Computed values

With LAK, we obtain for the lead manganese tungsten oxide PbMnWO$_{6}$ (P312) (remark: doubtful: it includes the strain energy of another functional's geometry) an E$_{form}$ of -2.13 eV atom⁻¹.
With r²SCAN, we obtain for Co3Al2 (P4/mmm) an E$_{form}$ of -0.44 eV atom⁻¹.
Calculations on NbCo3Si4 (R3) with LAK (remark: doubtful: it includes the strain energy of another functional's geometry) yield an E$_{form}$ of -0.04 eV atom⁻¹.
With r2SCAN+D3(BJ), we obtain for TaI$_{3}$Br (C2/m) an E$_{form}$ of -0.90 eV atom⁻¹.